methyl-terminated amorphous SiO2 with residual OH (2.8 Si-CH3 and 1.4 OH per nm²), a model of SiOCH, reaction O-H* + AlCl3 → O-AlCl2* + HCl, 1.45 nm² cell
functional: ωB97M-V//r2SCAN+rVV10
remark: r2SCAN+rVV10 missed its lab check on barriers; a lower path may exist; one patch of a glass that a learned potential made; the slab may have a lower form
activation energy from the adsorbed state: 0.88 eV
E_TS relative to the separated reactants: -0.58 eV

otherwise uncovered silicon (001) surface with 2×1 periodicity, reaction GeH3* → GeH2* + H* (decomposition of an adsorbed fragment; the group's H moves to a surface Si atom that is three or more bonds from its site, and its Ge atom bonds to a surface Si atom that is two bonds from its site) at the two atoms of one dimer (Si-GeH3 and Si-H), 2.36 nm² cell
functional: rev-vdW-DF2//r2SCAN+rVV10
remark: r2SCAN+rVV10 missed its lab check on barriers; a lower path may exist; its electronic state is in doubt; the path was followed in a higher electronic state
activation barrier: 0.78 eV
activation energy for the back reaction: 1.29 eV